diamond cubic Si in Fd-3m, selenium–tellurium complex (Se_Si–Te_Si), charge +1, spin 1/2, about C3v symmetry, nucleus: Si with 4 Si at 2.35 to 2.36 Å, 3.87 Å from the atom with the most spin, mean of 3 alike by r2SCAN on HSE06 geometries (remark: probably depends on the cell's size; sensitive to the k-mesh; the isotropic part lacks core polarization) -> A_iso(²⁹Si) -14.8 MHz, ²⁹Si dipolar hyperfine coupling T (A∥ = a_iso + 2T) -0.79 MHz
pristine monoclinic ZrO2(-111), C atom (bonded to 3 H and In; C-In 2.19 Å) of intact adsorbed InMe3, surface coverage 0.75 nm⁻² by HSE06 ΔSCF on r2SCAN+rVV10 geometries (remark: its lab check passed, but had no case like this) -> C 1s core-level binding energy (CLBE, from the surface's pre-adsorption vacuum level, aligned to one measured peak) 288.57 eV
hexagonal La2O3, hafnium–vacancy complex (Hf_La–V_O), charge 0, spin 1/2, on the O site with 4 La at a mean 2.39 Å, about Cs symmetry, nucleus: La with 7 O at 2.36 to 2.69 Å, 3.9 Å from the atom with the most spin, mean of 2 alike by DD-PBE0 on HSE06 geometries (remark: this charge is never the stable one) -> atomic spin population (Voronoi partitioning) 0.005 electrons
hydroxylated wurtzite ZnO(0001), with 5.6 bridging OH per nm², C atom (in C3H10NOSn; bonded to 3 H and Sn) of the adsorbed product of the step O-SnMe(NMe2)2* + H2O → O-SnMe(NMe2)(OH)* + HNMe2 (earlier: SnMe(NMe2)3 binds at O-H and loses NMe2 as HNMe2), coverage 0.92 per nm² by HSE06 ΔSCF on r2SCAN+rVV10 geometries (remark: not checked against measurements; the slab has an unscreened polarization field; the product may have lower forms) -> core-level C 1s binding-energy shift (relative to C bonded to 3 H and Sn in gaseous SnMe(NMe2)3) -2.18 eV
rhombohedral LaAlO3 in R-3c, Mn on Al's site, net spin 4 μB at charge 0 and 5 μB at charge -1 by HISS (remark: such barriers missed their lab check, and real ones can be far lower) -> height of the crossing point above the initial-state minimum in the configuration coordinate diagram, electron capture at q = 0 0.05 eV, Marcus electron-capture barrier, q = 0 0.07 eV, Marcus activation energy for hole capture by the defect in charge state -1 0.88 eV
all-amorphous ZrO2-on-Al2O3 stack, O atom (bonded to 3 Zr at 2.00 to 2.58 Å; 2.4 Å from the defect's centre; 5.4 Å into the amorphous ZrO2 from the other interface) at interstitial H (charge -1; 5.2 Å into the amorphous ZrO2 from the interface) in a stack by HSE06 ΔSCF (remark: atoms' shifts narrowly missed their lab check; one small model of the interface; includes a wider rearrangement of the stack) -> O 1s core-level shift relative to the same atom in the defect-free structure -0.18 eV
clean (110) surface of RuAl, surface Al atom (bonded to 6 Ru and 3 Al, and to Ru of the adsorbate; 0.1 Å below the adsorbate-free surface's top heavy atom; one of 2 alike) beside intact adsorbed (2,4-dimethylpentadienyl)(ethylcyclopentadienyl)ruthenium, surface coverage 1.00 nm⁻² by r2SCAN on r2SCAN+rVV10 geometries (remark: partly dissociated, with a bond stretched by over 18%) -> Bader charge on Al in the ground state 1.81 e, Bader charge on core-ionised Al, counting the hole's positive charge 0.36 e, max–min spread in initial-state Al 2p3/2 chemical shifts among like atoms 0.10 eV
the gas-phase ligand exchange NbH3Cp2 + AlCl3 → NbH3CpCl + AlCpCl2 by ωB97X-D3(BJ) -> reaction entropy change ΔS at 298 K and a pressure of 1 bar 48.3 J/(mol K), ΔZPE_rxn -4.4 kJ/mol